Calculated properties

At the DFT (LDA) level, Ag6ZrSnSe8 [Amm2] (remark: doubtful: it includes the strain energy of another functional's geometry) shows a mixing energy relative to Ag3SnSe4 and Ag3ZrSe4 in the I-42m structure of 3.992 meV per atom.